Simulation summary

rev-vdW-DF2 predicts that C2H5(ads) → C2H4(ads) + H(ads) on the Pt(111) surface (remark: not checked against measurements) has a reaction energy with each species adsorbed separately of -0.29 eV. RPBE on rescaled rev-vdW-DF2 geometries gives Mo/Si-terminated tetragonal MoSi2(110) with one Si atom 4.5 Å below the surface replaced by P (remark: the same calculation in rev-vdW-DF2 missed its lab check on pure metals) a substitution energy E_sub with PH3 gas minus 3/2 H2 as the P reservoir and solid Si as the Si reservoir of 0.33 eV. HSE06 gives a vacancy of O next to a vacancy of O in hexagonal La2O3 (P-3m1) (charge -3, spin 3/2, on the O site with 4 La at a mean 2.39 Å and the O site with 4 La at a mean 2.39 Å, about C2h symmetry, nucleus: O with 4 La at 2.34 to 2.44 Å, 4.65 Å from the atom with the most spin, mean of 4 alike) (remark: the ground state is unsure) an isotropic hyperfine interaction with the oxygen-17 nucleus of -0.52 MHz, a ¹⁷O anisotropic HFCC A_aniso (A∥ = A_iso + 2A_aniso) of -0.46 MHz, an atomic spin population (Voronoi partitioning) of 0.031 electrons and a p-orbital spin population in the atom's PAW sphere of 0.004 electrons. PBE0-D3(BJ)//ωB97X-D3(BJ) gives the gas-phase dissociative ionization e⁻ + RhCp(CO)(N2) → Rh(CO)(N2)⁺ + Cp + 2 e⁻ (remark: not checked against measurements) an Eth (thermochemical, 0 K) of 10.86 eV.